Relaxed structures from a DFT study of the reaction OMe* → H2C=O* + H* (ligand's decomposition on a metal; following MeOH → OMe* + H) on bare Pt(111)

They can include metastable forms and reference structures, such as a clean host or a free molecule. Learned potentials proposed many of the starting structures, and made any amorphous part.

A slab (CH3OPt64), relaxed in r2SCAN+rVV10 with the first 32 atoms held:
69
Lattice="11.1024 0 0 -5.5512 9.615 0 0 0 22.5" pbc="T T F"
Pt 0 1.603 6
Pt 2.776 1.603 6
Pt 5.551 1.603 6
Pt 8.327 1.603 6
Pt -1.388 4.006 6
Pt 1.388 4.006 6
Pt 4.163 4.006 6
Pt 6.939 4.006 6
Pt -2.776 6.41 6
Pt 0 6.41 6
Pt 2.776 6.41 6
Pt 5.551 6.41 6
Pt -4.163 8.814 6
Pt -1.388 8.814 6
Pt 1.388 8.814 6
Pt 4.163 8.814 6
Pt 1.388 0.801 8.266
Pt 4.163 0.801 8.266
Pt 6.939 0.801 8.266
Pt 9.715 0.801 8.266
Pt 0 3.205 8.266
Pt 2.776 3.205 8.266
Pt 5.551 3.205 8.266
Pt 8.327 3.205 8.266
Pt -1.388 5.609 8.266
Pt 1.388 5.609 8.266
Pt 4.163 5.609 8.266
Pt 6.939 5.609 8.266
Pt -2.776 8.012 8.266
Pt 0 8.012 8.266
Pt 2.776 8.012 8.266
Pt 5.551 8.012 8.266
Pt -0.005 0.016 10.506
Pt 2.776 0.025 10.509
Pt 5.555 0.015 10.506
Pt -1.389 2.421 10.509
Pt 1.39 2.428 10.509
Pt 4.162 2.428 10.509
Pt 6.94 2.421 10.509
Pt -2.775 4.829 10.505
Pt 2.776 4.823 10.507
Pt -4.173 7.239 10.5
Pt -1.377 7.239 10.499
Pt 1.389 7.209 10.501
Pt 4.162 7.209 10.501
Pt 2.776 9.613 10.485
Pt -0.041 4.804 10.588
Pt 5.593 4.804 10.587
Pt 8.326 1.539 12.717
Pt -2.776 6.538 12.743
Pt 0.005 1.648 12.775
Pt 5.546 1.647 12.775
Pt 2.776 1.655 12.801
Pt -1.344 4.123 12.836
Pt 1.415 4.058 12.81
Pt 4.137 4.058 12.811
Pt 6.895 4.123 12.836
Pt 0.026 6.506 12.81
Pt 2.776 6.457 12.807
Pt 5.526 6.507 12.81
Pt 1.38 8.841 12.796
Pt 4.171 8.841 12.795
Pt -4.163 8.886 12.801
Pt -1.389 8.886 12.801
O 8.327 3.776 14.36
H -2.779 5.689 15.217
C 8.326 4.63 15.505
H -1.878 4.413 16.088
H 7.431 4.408 16.09

A slab (CH3OPt64), relaxed in r2SCAN+rVV10 with the first 32 atoms held:
69
Lattice="11.1024 0 0 -5.5512 9.615 0 0 0 22.5" pbc="T T F"
Pt 0 1.603 6
Pt 2.776 1.603 6
Pt 5.551 1.603 6
Pt 8.327 1.603 6
Pt -1.388 4.006 6
Pt 1.388 4.006 6
Pt 4.163 4.006 6
Pt 6.939 4.006 6
Pt -2.776 6.41 6
Pt 0 6.41 6
Pt 2.776 6.41 6
Pt 5.551 6.41 6
Pt -4.163 8.814 6
Pt -1.388 8.814 6
Pt 1.388 8.814 6
Pt 4.163 8.814 6
Pt 1.388 0.801 8.266
Pt 4.163 0.801 8.266
Pt 6.939 0.801 8.266
Pt 9.715 0.801 8.266
Pt 0 3.205 8.266
Pt 2.776 3.205 8.266
Pt 5.551 3.205 8.266
Pt 8.327 3.205 8.266
Pt -1.388 5.609 8.266
Pt 1.388 5.609 8.266
Pt 4.163 5.609 8.266
Pt 6.939 5.609 8.266
Pt -2.776 8.012 8.266
Pt 0 8.012 8.266
Pt 2.776 8.012 8.266
Pt 5.551 8.012 8.266
Pt -0.001 0.003 10.509
Pt 2.776 0.003 10.509
Pt 5.554 0.003 10.503
Pt 8.324 0.003 10.503
Pt -1.386 2.407 10.507
Pt 1.388 2.409 10.508
Pt 4.161 2.406 10.507
Pt 6.939 2.418 10.535
Pt -0.002 4.814 10.501
Pt 2.776 4.815 10.5
Pt 5.563 4.803 10.546
Pt 8.313 4.802 10.548
Pt -4.163 7.216 10.507
Pt -1.387 7.213 10.501
Pt 1.387 7.215 10.506
Pt 4.161 7.214 10.501
Pt 0.005 1.609 12.793
Pt 2.769 1.61 12.792
Pt 5.535 1.59 12.778
Pt 8.343 1.589 12.777
Pt -1.359 4.018 12.779
Pt 1.387 4.017 12.792
Pt 4.133 4.019 12.777
Pt -2.762 6.442 12.779
Pt 0.004 6.423 12.79
Pt 2.77 6.423 12.79
Pt 5.537 6.442 12.778
Pt -4.164 8.827 12.793
Pt -1.39 8.823 12.794
Pt 1.387 8.818 12.791
Pt 4.164 8.823 12.794
Pt 6.939 4.021 12.891
O 6.916 4.067 14.856
H 6.029 2.225 15.258
H 7.815 2.243 15.309
C 6.91 2.843 15.52
H 6.875 3.063 16.594

A slab (CH3OPt64), relaxed in r2SCAN+rVV10 with the first 32 atoms held:
69
Lattice="11.1024 0 0 -5.5512 9.615 0 0 0 22.5" pbc="T T F"
Pt 0 1.602 6
Pt 2.776 1.602 6
Pt 5.551 1.602 6
Pt 8.327 1.602 6
Pt -1.388 4.006 6
Pt 1.388 4.006 6
Pt 4.163 4.006 6
Pt 6.939 4.006 6
Pt -2.776 6.41 6
Pt 0 6.41 6
Pt 2.776 6.41 6
Pt 5.551 6.41 6
Pt -4.163 8.814 6
Pt -1.388 8.814 6
Pt 1.388 8.814 6
Pt 4.163 8.814 6
Pt 1.388 0.801 8.266
Pt 4.163 0.801 8.266
Pt 6.939 0.801 8.266
Pt 9.715 0.801 8.266
Pt 0 3.205 8.266
Pt 2.776 3.205 8.266
Pt 5.551 3.205 8.266
Pt 8.327 3.205 8.266
Pt -1.388 5.609 8.266
Pt 1.388 5.609 8.266
Pt 4.163 5.609 8.266
Pt 6.939 5.609 8.266
Pt -2.776 8.012 8.266
Pt 0 8.012 8.266
Pt 2.776 8.012 8.266
Pt 5.551 8.012 8.266
Pt 1.387 2.404 10.507
Pt 4.167 2.398 10.503
Pt 6.939 2.421 10.548
Pt 9.711 2.398 10.503
Pt 0.002 4.813 10.503
Pt 2.773 4.813 10.503
Pt 5.555 4.809 10.512
Pt 8.323 4.81 10.512
Pt -1.404 7.202 10.549
Pt 1.388 7.219 10.501
Pt 4.178 7.202 10.549
Pt 6.938 7.207 10.512
Pt -2.77 9.614 10.503
Pt 0.007 9.611 10.501
Pt 2.768 9.611 10.501
Pt 5.544 9.614 10.503
Pt 0.007 1.607 12.798
Pt 2.767 1.607 12.798
Pt 5.527 1.556 12.804
Pt 8.349 1.555 12.804
Pt 6.938 3.86 12.778
Pt -1.363 3.991 12.761
Pt 1.387 3.996 12.798
Pt 4.137 3.991 12.762
Pt 0.051 6.413 12.804
Pt 2.723 6.413 12.805
Pt -2.65 6.483 12.779
Pt 5.424 6.482 12.779
Pt -4.164 8.844 12.761
Pt 1.387 8.813 12.818
Pt -1.36 8.857 12.804
Pt 4.134 8.856 12.804
O 6.938 5.61 14.06
C 6.939 5.614 15.494
H 6.047 5.089 15.84
H 7.84 5.106 15.84
H 6.929 6.65 15.835

A slab (CH3OPt64), relaxed in r2SCAN+rVV10 with the first 32 atoms held:
69
Lattice="11.1024 0 0 -5.5512 9.615 0 0 0 22.5" pbc="T T F"
Pt 0 1.603 6
Pt 2.776 1.603 6
Pt 5.551 1.603 6
Pt 8.327 1.603 6
Pt -1.388 4.006 6
Pt 1.388 4.006 6
Pt 4.163 4.006 6
Pt 6.939 4.006 6
Pt -2.776 6.41 6
Pt 0 6.41 6
Pt 2.776 6.41 6
Pt 5.551 6.41 6
Pt -4.163 8.814 6
Pt -1.388 8.814 6
Pt 1.388 8.814 6
Pt 4.163 8.814 6
Pt 1.388 0.801 8.266
Pt 4.163 0.801 8.266
Pt 6.939 0.801 8.266
Pt 9.715 0.801 8.266
Pt 0 3.205 8.266
Pt 2.776 3.205 8.266
Pt 5.551 3.205 8.266
Pt 8.327 3.205 8.266
Pt -1.388 5.609 8.266
Pt 1.388 5.609 8.266
Pt 4.163 5.609 8.266
Pt 6.939 5.609 8.266
Pt -2.776 8.012 8.266
Pt 0 8.012 8.266
Pt 2.776 8.012 8.266
Pt 5.551 8.012 8.266
Pt 2.781 -0.001 10.504
Pt 11.096 -0.001 10.504
Pt 1.387 2.404 10.507
Pt 4.167 2.399 10.504
Pt 6.938 2.421 10.549
Pt 9.71 2.399 10.504
Pt 0.002 4.813 10.504
Pt 2.773 4.813 10.504
Pt 5.555 4.81 10.512
Pt 8.323 4.81 10.512
Pt -1.404 7.202 10.55
Pt 1.387 7.219 10.501
Pt 4.178 7.202 10.549
Pt 6.939 7.207 10.512
Pt 0.006 9.611 10.501
Pt 2.768 9.611 10.501
Pt 0.007 1.607 12.799
Pt 2.766 1.607 12.798
Pt 5.527 1.556 12.805
Pt 8.349 1.556 12.805
Pt 6.938 3.86 12.779
Pt -1.363 3.991 12.762
Pt 1.387 3.997 12.798
Pt 4.137 3.991 12.762
Pt 0.051 6.413 12.805
Pt 2.723 6.413 12.805
Pt -2.651 6.483 12.78
Pt 5.424 6.483 12.78
Pt -4.165 8.844 12.762
Pt 1.387 8.814 12.819
Pt -1.36 8.857 12.805
Pt 4.133 8.857 12.805
O 6.94 5.61 14.061
C 6.943 5.618 15.495
H 6.047 5.103 15.845
H 7.84 5.103 15.841
H 6.944 6.655 15.835

A slab (CH3OPt64), relaxed in r2SCAN+rVV10 with the first 32 atoms held:
69
Lattice="11.1024 0 0 -5.5512 9.615 0 0 0 22.5" pbc="T T F"
Pt 0 1.603 6
Pt 2.776 1.603 6
Pt 5.551 1.603 6
Pt 8.327 1.603 6
Pt -1.388 4.006 6
Pt 1.388 4.006 6
Pt 4.163 4.006 6
Pt 6.939 4.006 6
Pt -2.776 6.41 6
Pt 0 6.41 6
Pt 2.776 6.41 6
Pt 5.551 6.41 6
Pt -4.163 8.814 6
Pt -1.388 8.814 6
Pt 1.388 8.814 6
Pt 4.163 8.814 6
Pt 1.388 0.801 8.266
Pt 4.163 0.801 8.266
Pt 6.939 0.801 8.266
Pt 9.715 0.801 8.266
Pt 0 3.205 8.266
Pt 2.776 3.205 8.266
Pt 5.551 3.205 8.266
Pt 8.327 3.205 8.266
Pt -1.388 5.609 8.266
Pt 1.388 5.609 8.266
Pt 4.163 5.609 8.266
Pt 6.939 5.609 8.266
Pt -2.776 8.012 8.266
Pt 0 8.012 8.266
Pt 2.776 8.012 8.266
Pt 5.551 8.012 8.266
Pt 1.348 2.382 10.505
Pt 4.127 2.371 10.513
Pt 9.665 2.384 10.5
Pt -0.041 4.798 10.502
Pt 2.727 4.792 10.498
Pt 5.514 4.79 10.504
Pt 8.289 4.801 10.525
Pt -1.439 7.204 10.537
Pt 1.352 7.201 10.496
Pt 6.912 7.187 10.527
Pt -2.806 9.592 10.519
Pt -0.037 9.596 10.519
Pt 2.734 9.597 10.5
Pt 5.508 9.596 10.5
Pt 6.88 2.422 10.588
Pt 4.162 7.167 10.574
Pt 8.256 1.536 12.804
Pt -0.099 1.56 12.801
Pt 2.63 1.571 12.796
Pt -1.47 3.945 12.766
Pt 4.01 3.942 12.751
Pt 6.803 3.89 12.836
Pt 1.276 3.956 12.8
Pt -0.075 6.365 12.795
Pt 2.629 6.359 12.806
Pt 5.367 6.369 12.834
Pt -4.278 8.781 12.764
Pt 1.323 8.754 12.798
Pt 4.058 8.791 12.805
Pt 5.462 1.531 12.871
Pt -2.793 6.403 12.859
Pt -1.474 8.753 12.87
H 4.508 0.517 13.894
O 6.384 5.301 14.441
C 7.556 5.977 14.725
H -2.83 5.333 15.242
H -3.745 6.923 15.235

A slab (CH3OPt64), relaxed in r2SCAN+rVV10 with the first 32 atoms held:
69
Lattice="11.1024 0 0 -5.5512 9.615 0 0 0 22.5" pbc="T T F"
Pt 0 1.603 6
Pt 2.776 1.603 6
Pt 5.551 1.603 6
Pt 8.327 1.603 6
Pt -1.388 4.006 6
Pt 1.388 4.006 6
Pt 4.163 4.006 6
Pt 6.939 4.006 6
Pt -2.776 6.41 6
Pt 0 6.41 6
Pt 2.776 6.41 6
Pt 5.551 6.41 6
Pt -4.163 8.814 6
Pt -1.388 8.814 6
Pt 1.388 8.814 6
Pt 4.163 8.814 6
Pt 1.388 0.801 8.266
Pt 4.163 0.801 8.266
Pt 6.939 0.801 8.266
Pt 9.715 0.801 8.266
Pt 0 3.205 8.266
Pt 2.776 3.205 8.266
Pt 5.551 3.205 8.266
Pt 8.327 3.205 8.266
Pt -1.388 5.609 8.266
Pt 1.388 5.609 8.266
Pt 4.163 5.609 8.266
Pt 6.939 5.609 8.266
Pt -2.776 8.012 8.266
Pt 0 8.012 8.266
Pt 2.776 8.012 8.266
Pt 5.551 8.012 8.266
Pt 1.351 2.383 10.505
Pt 4.129 2.374 10.497
Pt 9.678 2.38 10.5
Pt -0.032 4.805 10.511
Pt 2.733 4.793 10.497
Pt 5.52 4.79 10.504
Pt 8.298 4.801 10.525
Pt -1.43 7.187 10.539
Pt 1.352 7.202 10.514
Pt 6.918 7.191 10.525
Pt -2.795 9.59 10.511
Pt -0.027 9.59 10.514
Pt 2.729 9.588 10.511
Pt 5.512 9.595 10.499
Pt 6.906 2.429 10.571
Pt 4.168 7.171 10.571
Pt 5.439 1.536 12.798
Pt 8.263 1.538 12.804
Pt -0.08 1.558 12.801
Pt 2.675 1.553 12.799
Pt -1.455 3.938 12.768
Pt 1.294 3.946 12.798
Pt 4.025 3.927 12.753
Pt 6.818 3.886 12.831
Pt -0.07 6.326 12.843
Pt 2.661 6.349 12.798
Pt 5.386 6.368 12.831
Pt -4.258 8.793 12.768
Pt -1.497 8.798 12.842
Pt 4.075 8.793 12.804
Pt -2.809 6.392 12.856
Pt 1.344 8.79 12.852
H -0.051 7.979 13.702
O 6.382 5.288 14.448
C 7.554 5.965 14.726
H -2.826 5.322 15.237
H -3.745 6.911 15.238

A slab (CH3OPt64), relaxed in r2SCAN+rVV10 with the first 32 atoms held:
69
Lattice="11.1024 0 0 -5.5512 9.615 0 0 0 22.5" pbc="T T F"
Pt 0 1.602 6
Pt 2.776 1.602 6
Pt 5.551 1.602 6
Pt 8.327 1.602 6
Pt -1.388 4.006 6
Pt 1.388 4.006 6
Pt 4.163 4.006 6
Pt 6.939 4.006 6
Pt -2.776 6.41 6
Pt 0 6.41 6
Pt 2.776 6.41 6
Pt 5.551 6.41 6
Pt -4.163 8.814 6
Pt -1.388 8.814 6
Pt 1.388 8.814 6
Pt 4.163 8.814 6
Pt 1.388 0.801 8.266
Pt 4.163 0.801 8.266
Pt 6.939 0.801 8.266
Pt 9.715 0.801 8.266
Pt 0 3.205 8.266
Pt 2.776 3.205 8.266
Pt 5.551 3.205 8.266
Pt 8.327 3.205 8.266
Pt -1.388 5.609 8.266
Pt 1.388 5.609 8.266
Pt 4.163 5.609 8.266
Pt 6.939 5.609 8.266
Pt -2.776 8.012 8.266
Pt 0 8.012 8.266
Pt 2.776 8.012 8.266
Pt 5.551 8.012 8.266
Pt -0.009 0.045 10.496
Pt 2.786 0.043 10.497
Pt 5.56 0.035 10.497
Pt 8.323 0.034 10.494
Pt 1.388 2.446 10.504
Pt 4.169 2.44 10.504
Pt -1.389 2.454 10.511
Pt 6.942 2.461 10.524
Pt -2.782 4.843 10.541
Pt 5.564 4.841 10.526
Pt -0.002 4.857 10.518
Pt 2.776 4.854 10.5
Pt -4.154 7.245 10.512
Pt 1.38 7.249 10.507
Pt -1.423 7.231 10.587
Pt 4.206 7.231 10.568
Pt 0.007 1.704 12.795
Pt 2.779 1.715 12.798
Pt 5.554 1.682 12.8
Pt 8.331 1.674 12.795
Pt -1.366 4.055 12.809
Pt 1.412 4.087 12.792
Pt 4.148 4.098 12.767
Pt 2.759 6.51 12.801
Pt 5.491 6.582 12.828
Pt 1.392 8.911 12.806
Pt -4.162 8.975 12.752
Pt -1.357 8.981 12.8
Pt 4.138 8.957 12.801
Pt 6.925 4.006 12.866
Pt 0.071 6.53 12.85
Pt -2.761 6.61 12.866
H -1.325 5.664 13.665
O 6.853 6.233 14.455
C 6.876 4.878 14.728
H 5.961 4.556 15.232
H 7.794 4.594 15.252
